DFT results

Task: estimate the PBE result for orthorhombic Cu3 Nb1 S2 Se2 (Cmm2, No. 35) (-0.5% equibiaxial strain in (001)).
Answer: average volume per atom 22.2 A^3/atom

Task: estimate the PBE result for monoclinic Hf1 N7 Ti6 (C2/m, No. 12) (-0.8% uniaxial strain parallel to [001]).
Answer: average DOS within approximately ±0.4 eV of the Fermi level 0.411 states/eV per atom, elastic strain energy 0.840 meV/atom and uniaxial stress (tension positive) -3.149 GPa

Task: estimate the SevenNet-0 (machine-learned potential) result for hexagonal MoB$_{2}$ (molybdenum diboride) (P6$_{3}$/mmc, No. 194).
Answer: C$_{44}$ 96.51 GPa, Poisson's ratio (Voigt–Reuss–Hill average) 0.330, longitudinal sound speed in the polycrystalline material 8.152 km s⁻¹, transverse acoustic velocity v$_{T}$ in polycrystalline form 4.107 km s⁻¹ and θ$_{D}$ from elastic constants 653.2 K
Experimentally, MoB2 (phase not stated) has a Debye temperature of 534 K (calorimetric, low temperature, acoustic modes only convention, low-temperature heat capacity).

Q: What does LDA give for rhombohedral vanadium sesquioxide (sheared by +3% between the [0001] and [1$\bar{1}$00] axes)?
A: The total magnetic moment per atom is 0.42 μB per atom.

Q: What does HSE06 give for Sr2RuSnO6 (P4/mbm)?
A: The total magnetic moment per atom is 0.20 μB per atom.

Task: estimate the PBEsol result for monoclinic K3 Nb2 O9 Ta1 (Cm, No. 8) (+1% equibiaxial strain in (001)).
Answer: theoretical electronic band gap 2.01 eV

Task: estimate the HSE06 result for an ultrathin sheet of Cl4 Mn1 Ni1 (lattice parameters set to CdNiCl$_{4}$ values).
Answer: electron affinity χ 4.04 eV

Q: What does MACE-MPA-0 (machine-learned potential) give for cubic Ge1 Mg1 Ni2 (Fm$\bar{3}$m, No. 225)?
A: The bulk modulus B is 123 GPa.

Task: estimate the MACE-MPA-0 (machine-learned potential) result for tetragonal Na2 O1 Sb2 Ti2 (I4/mmm, No. 139) (+3.6% equibiaxial strain in (110), other strain components zero).
Answer: elastic strain energy 19.30 meV/atom and average in-plane stress (σ$_{xx}$ + σ$_{yy}$)/2 (tensile > 0) 3.667 GPa

Q: What does WC give for In4AlSb5 (R3m) (remark: doubtful: it includes the strain energy of another functional's geometry)?
A: The E$_{f}$ is -0.07 eV per atom.

Q: What does PBEsol give for W2CrS6O3 (Cmmm)?
A: The E$_{f}$ is -0.72 eV per atom.

Task: estimate the PBEsol result for monoclinic ordered Ga$_{0.5}$Al$_{0.5}$As$_{0.75}$Sb$_{0.25}$ (Pm, No. 6) (lattice parameters set to Ga$_{2}$Al$_{2}$P$_{3}$Sb values).
Answer: theoretical electronic band gap 0.56 eV